First-principles data

We ran LAK on r2SCAN geometries on an In atom (neighbours O at 2.14, 2.16, 2.18, 2.21, 2.22 and 2.44 Å; nearest metal In at 3.20 Å; 5.08 Å from the defect) at an O vacancy (charge +1; the missing O was bonded to 2 In and 2 Zn; nearest metals Zn at 1.7 Å, In at 2.3 Å, In at 2.8 Å, Zn at 3.1 Å and Ga at 3.1 Å) in amorphous In-Ga-Zn oxide (In:Ga:Zn = 1:1:2) (remark: a learned potential made the glass; it may ionize in a larger cell; this form is never the stable one in HSE06) and found that its net s spin on the atom (in its PAW sphere) is 0.003 electrons, its net p spin on the atom (in its PAW sphere) is 0.000 electrons and its net d spin on the atom (in its PAW sphere) is 0.000 electrons.
We ran HSE06-D3(BJ)//r2SCAN+rVV10 on MoOCl4 adsorbed on bare amorphous HfO2 (1.19 nm² cell) (remark: not checked against measurements; one patch of a glass that a learned potential made; the adsorbed molecule has a nearly broken bond) and found that its molecular adsorption energy (negative if bound) is -3.02 eV.
When the reaction Ti(HN(CH3)2)(N(CH3)2)(NH)* → Ti(N(CH3)2)(NH)* + HN(CH3)2* on N/Ti-terminated TiN(100) is calculated with rev-vdW-DF2 (remark: this method missed its lab check), the activation barrier from the adsorbed reactant is 0.68 eV.
We ran HSE06 ΔSCF on r2SCAN+rVV10 geometries on a surface O atom (bonded to H and Si, and to Ge of the adsorbate; donating an H bond to O; 0.3 Å below the adsorbate-free surface's top heavy atom) beside intact adsorbed GeH2 on α-cristobalite SiO2(101) with 4.9 single silanols per nm² (coverage 0.61 per nm²) (remark: its lab check passed, but had no case like this; at best metastable, as a reacted form is lower) and found that its core-level O 1s binding energy (from the vacuum level of the adsorbate-free surface, calibrated to one measured line) is 539.33 eV and its core-level O 1s binding-energy shift (relative to the substrate's own line) is 1.38 eV.
When NH₂O⁻ attack on SiH(SiH₃)₂-H (a cluster representing silicon) with Si–H cleavage in water (associative pathway, 3 additional explicit waters, etchant concentration 1 mol/L) is calculated with ωB97M-V/SMD//B3LYP-D4 (remark: this method missed its lab check), the electronic energy of the reactant complex relative to the separated reactants is -36.9 kJ/mol, the electronic energy of the first transition state relative to the separated reactants (Si-O forms) is -37.3 kJ/mol, the electronic energy of the intermediate relative to the separated reactants (adduct) is -50.8 kJ/mol, the electronic energy of the second transition state relative to the separated reactants (Si-H breaks and H transfer) is 19.2 kJ/mol and the electronic energy of the product complex relative to the separated reactants is -85.7 kJ/mol.
When the gas-phase dissociative electron attachment e⁻ + GaCl(NEtMe) → GaCl + NEtMe⁻ is calculated with r2SCAN-D4//ωB97X-D3(BJ) (remark: not checked against measurements), the thermochemical threshold energy at 0 K is 0.34 eV.
We ran r2SCAN+rVV10 on Sc single atom on pristine 1T-phase PtS₂ monolayer, free-standing (transition-state structure for through-plane migration across the sheet) and found that its deformation energy of the sheet is 6.20 eV.
When antipolar orthorhombic (Pbca) Hf₀.₅Zr₀.₅O₂ doped with 6.25 cat.% Y, charge-compensated by oxygen vacancies on 1.56% of the O sites (epitaxially strained to the (001) plane of the polar phase at +3% biaxial strain, in its own lowest-energy orientation, single Hf₁₅Zr₁₅Y₂O₆₃ SQS) is calculated with r2SCAN+rVV10 (remark: not checked against measurements), the energy relative to the polar Pca21 film is -27.4 meV per formula unit.
When phosphorus replacing silicon in β-Si₃N₄ (overall spin moment 1 μB when the defect charge is -2, 0 μB when it is -3) is calculated with HSE06 + one-dimensional multiphonon theory (remark: it has rearranged away from the named sites; one charge is never the lowest (negative U); the repulsion is overstated; such values missed their lab check badly, and real capture can be far faster), the direct multiphonon capture cross-section at 300 K (electron capture at charge -2) is 2.3e-20 cm², the direct multiphonon capture cross-section at 150 K (electron capture at charge -2) is 8.1e-22 cm², the direct multiphonon capture cross-section at 450 K (electron capture at charge -2) is 1.1e-19 cm², the direct multiphonon capture coefficient at 300 K (electron capture at charge -2) is 3.2e-13 cm³/s and the activation energy of the capture cross-section near 300 K (electron capture at charge -2) is 0.11 eV.
We ran PBEsol + Kubo-Greenwood on site-exchange disorder in TiAl (space group P4/mmm, #123) (degree of long-range order η = 0.90, 1 for perfect order, 0 for a random alloy, no lattice vibrations, isotropic average) (remark: not checked against measurements) and found that its residual resistivity is 78.9 μΩ cm.
We ran r2SCAN-D4//ωB97X-D3(BJ) on the gas-phase dissociative electron attachment e⁻ + InMe2(dmp) → InMe2 + dmp⁻ (dmp: 3-dimethylaminopropyl) (remark: not checked against measurements) and found that its thermochemical threshold energy at 0 K is 3.07 eV.
When a Zn atom (neighbours O at 1.87, 1.89 and 1.97 Å; nearest metal Zn at 2.87 Å; 1.81 Å from the defect) at an O vacancy (charge +1; the missing O was bonded to 1 Ga and 3 Zn; nearest metals Ga at 1.7 Å, Zn at 1.8 Å, Zn at 2.6 Å, Zn at 2.6 Å and Zn at 3.5 Å) in non-crystalline Ga-Zn oxide of metal composition Ga:Zn = 1:2 is calculated with r²SCAN (remark: not checked against measurements; a learned potential made the glass; the isotropic part lacks core polarization; this form is never the stable one in HSE06), the isotropic ⁶⁷Zn hyperfine coupling is 39.1 MHz, the principal ⁶⁷Zn hyperfine value (smallest in size) is 29.9 MHz, the principal ⁶⁷Zn hyperfine value (middle in size) is 34.4 MHz and the principal ⁶⁷Zn hyperfine value (largest in size) is 53.1 MHz.
When the gas-phase dissociative electron attachment e⁻ + TeH(SiMe3) → Te(SiMe3)⁻ + H is calculated with CCSD(T)//ωB97X-D3(BJ) (remark: not checked against measurements), the thermochemical threshold energy at 0 K is 0.51 eV.
We ran PBEsol + dilute-defect thermodynamics on a missing ruthenium atom in Ru₂Al₃ (space group I4/mmm, #139) (remark: not checked against measurements) and found that its effective formation energy at low temperature (stoichiometric crystal) is 2.02 eV.
When an O atom (bonded to 3 In; 3.45 Å from the defect) at an O vacancy (charge 0; the missing O was bonded to 2 In, 1 Ga and 1 Zn; nearest metals In at 1.7 Å, Zn at 1.9 Å, In at 2.5 Å, Ga at 2.6 Å and Zn at 3.5 Å) in amorphous multicomponent oxide with In, Ga and Zn cations in a mole ratio of 4:2:3 is calculated with HSE06 on r2SCAN geometries (remark: such values missed their lab check; a learned potential made the glass; it may ionize in a larger cell), the quadrupole coupling C_Q of ¹⁷O is 5.23 MHz.
We ran r2SCAN+rVV10 on single Au atom on free-standing monolayer 1H-WS₂ with a V_WS3 vacancy complex (one W and three neighbouring S, cut from the upper face) (adsorbed from above) (remark: this method missed its lab check) and found that its height above the sheet's mid-plane is 1.49 Å.
When a Ga atom (bonded to 4 O at 1.81 to 1.89 Å) (the 4th highest in coupling of 4 such) in InGaZnO₄ (amorphous, low density, 4.75 g/cm³) (pristine, quenched model 8) is calculated with HSE06 on r2SCAN geometries (remark: such values missed their lab check; a learned potential made the glass), the quadrupole coupling C_Q of ⁷¹Ga is -14.5 MHz.
We ran r2SCAN+rVV10 on a C atom (bonded to 2 N, and to Ru of the surface) of intact adsorbed 1,3-dimethylimidazol-2-ylidene on Ru(0001), with a full layer of H in fcc hollows (coverage 0.99 per nm²) (remark: at best metastable, as a reacted form is lower) and found that its bond length C-N is 1.38 Å, its bond length C-Ru (to the surface) is 2.06 Å and its height above the adsorbate-free surface's top heavy atom is 2.7 Å.
We ran ωB97M-V//ωB97X-D3(BJ) on gaseous SnCl3(OSiMe3) (name: trichloro(trimethylsiloxo)tin) and found that its C 2p share of the orbital emptied by vertical ionization is 52 %, its O 2p share of the orbital emptied by vertical ionization is 27 %, its Si 3p share of the orbital emptied by vertical ionization is 7 %, its H 1s share of the orbital emptied by vertical ionization is 5 % and its root-mean-square radius of the orbital emptied by vertical ionization is 2.0 Å.
We ran ωB97M-V/SMD//B3LYP-D4 on the first TS on the In–N cleavage pathway for attack of HF together with H₃O⁺ on the InN model cluster In(OH)F(H₂O)-NHIn(OH)₂(H₂O) in water (3 further explicit waters, etchant at 1 mol/L, its parts already together, a path on which the metal first binds the new group; at this point: In-F forms) and found that its In-N Wiberg bond order (bond to the leaving group) is 0.51, its intrinsic atomic orbital charge on the central In is 1.65 e, its intrinsic atomic orbital charge on the leaving N is -1.00 e and its In-F Wiberg bond order (forming bond) is 0.08.
We ran r2SCAN+rVV10 on the initially bare NiSi(010) surface (Pnma, shortest axis b) at an adsorbed F coverage of 14.2 nm⁻² (surface area of 1.13 nm² per cell) (remark: a rebuilt layer, which a real surface needn't reach; from a provisional projection; the starting surface has a lower form) and found that its mean ICOHP of the intact back bonds to Si before the modification (surface Ni bonded to 2 F of the added atoms) is -2.35 eV and its mean ICOHP of the intact back bonds to Si after the modification (surface Ni bonded to 2 F of the added atoms) is -2.16 eV.
When the gas-phase reaction SnH3(OEt) → SnH4 + MeCHO is calculated with PBE0-D3(BJ) (remark: not checked against measurements), the activation enthalpy at 298 K (one step) is 203.8 kJ/mol and the activation entropy at 298 K and 1 bar (one step) is -3 J/(mol K).
We ran ωB97X-D3(BJ) on the gas-phase reaction Si(CH3)3(OCH3) + Si(OCH3)(OSiH3)3 → Si(CH3)3(OSi(OSiH3)3) + CH3OCH3 (second reactant: a molecular model of a methoxy group; surface modeled: silica) and found that its reaction entropy at 298 K and 1 bar is -43.5 J/(mol K) and its zero-point contribution to the reaction enthalpy is 1.8 kJ/mol.
When the reaction Ir(chd)* + O* → Ir* + cyclo[CH(O)CHCH2CH2CHCH]* on Ir(111) (chd: 1,3-cyclohexadiene) is calculated with optB88-vdW//rev-vdW-DF2 (remark: this method puts whole depositions too far uphill), the reaction energy (each species adsorbed separately) is 1.08 eV.
We ran ωB97M-V/C-PCM//B3LYP-D4 on aqueous-phase Si–N bond breaking by NH₃ in silicon nitride modeled by the Si(NHSiH₃)₂F-NHSiH₃ cluster (3 additional explicit water molecules, 1 M etchant, associative pathway, not the lowest path found) (remark: this method missed its lab check; ωB97M-V's Si-N barriers are far below those from measured etch rates) and found that its Gibbs energy barrier at 25 °C (largest rise from the reactants or any minimum reached first) is 78.1 kJ/mol.
We ran PBEsol on r2SCAN geometries on Ag impurity in MoSi₂ (space group I4/mmm, #139) (rich conditions defined by equilibrium with the elemental solids or by vacancy formation energies falling to zero, other intermetallic or compound phases disregarded) (remark: the same calculation in r2SCAN missed its lab check; may not be converged with the cell's size; this route is in doubt) and found that its equilibrium activation energy of diffusion by Mo vacancies, from its most stable site (Mo-rich) is 11.94 eV, its equilibrium activation energy of diffusion by Si vacancies, from its most stable site (Mo-rich) is 2.68 eV, its equilibrium activation energy of diffusion by Mo vacancies, from its most stable site (Si-rich) is 8.09 eV and its equilibrium activation energy of diffusion by Si vacancies, from its most stable site (Si-rich) is 4.24 eV.
When the initial uptake of Mo(CO)6 after the inhibitor 2,2,6,6-tetramethyl-3,5-heptanedione (enol) (100 Pa; a layer with a one-molecule gap in each cell wherever it stays) on bare Mo(110) versus amorphous Si₃N₄ with 4.3 NH₂ and 4.3 NH per nm² (precursor gas at 10 Pa) is calculated with transition-state theory on r2SCAN+rVV10 (no better than guessing on published processes) (remark: this method missed its lab check on sticking probabilities; first steps on ideal surfaces, not a film's selectivity; one patch of a glass that a learned potential made; the slab has a lower form; this approach missed its lab check on selectivity; uptake on Mo(110) may be too high), the log10 of the uptake rate on Mo(110) over that on Si3N4 (150 °C) is 11.8, the log10 of the uptake rate on Mo(110) over that on Si3N4 (250 °C) is 10.3 and the log10 of the uptake rate on Mo(110) over that on Si3N4 (350 °C) is 9.3.
We ran RPBE-D3//r2SCAN+rVV10 on atomic Cl on the F-terminated Si(111) surface, with every outermost Si atom capped by one F (at an adsorbate coverage of 0.87 per square nanometre) (remark: not checked against measurements; an idealized termination; a bond of the surface opens) and found that its adsorption energy (negative if bound) is -1.46 eV and its adsorption energy (against half a free Cl2 molecule) is -0.17 eV.
When the reaction SiHN(CH3)2* → N(CH3)2* + SiH* on Ru/Si-terminated CsCl-type RuSi(110) is calculated with optB88-vdW//rev-vdW-DF2 (remark: not checked against measurements), the reaction energy (each species adsorbed separately) is 0.99 eV.
We ran r2SCAN+rVV10//rev-vdW-DF2 on Si-terminated CoSi₂(111) with an adlayer of CH₃C (in-plane cell area 1.12 nm²) (remark: not checked against measurements; the surface itself rearranges; lies above a mixture of thinner and denser layers in rev-vdW-DF2) and found that its mean formation energy per adsorbate (2.7 per nm², against CH4(g) and H2(g)) is 2.59 eV and its mean formation energy per adsorbate (4.5 per nm², against CH4(g) and H2(g)) is 2.55 eV.
We ran r2SCAN-D4//ωB97X-D3(BJ) on gaseous Ta(SH)4 (name: tetrakis(sulfanyl)tantalum) (remark: not checked against measurements; a ground state's spin is unsure) and found that its adiabatic electron affinity is 1.30 eV and its anion vertical detachment energy is 1.64 eV.
We ran scalar-relativistic r2SCAN on a free pair of neutral fluorine and platinum atoms (lowest-energy spin-unrestricted solution found) and found that its net number of unpaired spins (0.6 Å apart) is 1, its net number of unpaired spins (0.7 Å apart) is 1, its net number of unpaired spins (0.8 Å apart) is 1, its net number of unpaired spins (0.9 Å apart) is 1, its net number of unpaired spins (1 Å apart) is 1 and its net number of unpaired spins (1.1 Å apart) is 1.